Computed values

δ-ZnCl2 cut to expose its (100) plane, reaction Zn* + Cl* + HI(g) → ZnI* + HCl(g) at a top Zn atom (originally bonded to 4 Cl), 1.82 nm² surface cell by RPBE//r2SCAN+rVV10 (remark: not checked against measurements) → reaction energy of the ligand uptake step -0.17 eV